Simulation summary

Formula, Space group, System, Functional, Remark, Result
ordered Hg₀.₅Zn₀.₅Se, -, "film with its surfaces parallel to the (100) planes, ~11 Å thick ({10-10} of the parent hexagonal lattice)", PBEsol, -, ionization potential 5.48 eV
YZnSbO, P4/nmm, "neutral V_Sb defect, 32 atoms per supercell, pure elements as reference", r²SCAN, -, E_form 1.53 eV
MoVTe₄, Cm, "free-standing 2D crystal, thickness 1 layer", HISS+SOC, doubtful, density of states N(E) averaged over approximately EF ± 0.2 eV 0.200 states/eV per atom
AuSnSbTe3, P21/m, "Bi substituting for Te (next to 3 Au, 1 Sb and 2 Sn), 1 in 12", HSE06, -, substitution energy 0.68 eV
CdCoOS(101) surface, P4/nmm, 10.2 Å thin film, LDA, -, density of states N(E) averaged over approximately EF ± 0.2 eV 0.745 states/eV per atom; near-EF spin polarization -59.74 %; largest atomic spin magnetic moment 2.512 μ_B
Ti2NbSn, Cmcm, "(001) surface, 7.1 Å film", MS-B86bl, doubtful: it includes the strain energy of another functional's geometry, E_surf 1.87 J/m²
Hf₂SnS₆, -, free-standing 2D crystal, r²SCAN+D3(BJ)-ATM, -, ionization potential 6.96 eV
Cs₂VOF₅(100) surface, I4mm, 6.2 Å thin film, optPBE-vdW, -, ionization potential 7.70 eV
bismuth cobaltite(001) surface, Pnma, 10.6 Å thin film, HSE06, -, E_surf 0.97 J/m²
NbW₂S₄Te₂, Cm, "free-standing 2D crystal, layer count 2", HSEsol, -, E_vac − EF 5.64 eV
TiVIn, I4mm, -, PBEsol, -, cell volume per atom 16.7 A^3/atom
AlB2-type yttrium disilicide, -, "vanadium dopant on a silicon site, substitution level 1/24", PBEsol, -, density of states N(E) averaged over approximately EF ± 0.4 eV 0.513 states/eV per atom; near-EF spin polarization 0.10 %; M_tot per cell 1.757 μ_B; largest atomic spin magnetic moment 1.306 μ_B
BaIrRh₂In₄, R3̄m, -, PET-OMat-S (machine-learned potential), -, incompressibility 64 GPa
Zr₂Pt₃Se₁₀, P3̄m1, "Sb_Se defect (site 4 of 5), substitution level 1/30", GFN1-xTB (tight binding), doubtful: it relaxed to a cell whose proportions differ from the given one's by over 8%, density of states N(E) averaged over approximately EF ± 0.4 eV 0.773 states/eV per atom
In6AlGaAs6P2, I4/mmm, -, PET-OMat-S (machine-learned potential), -, cell volume per atom 22.1 A^3/atom
ScPdGa, P6̄m2, "neutral V_Pd defect, 36-atom simulation cell", HSE06, -, density of states N(E) averaged over approximately EF ± 0.4 eV 0.424 states/eV per atom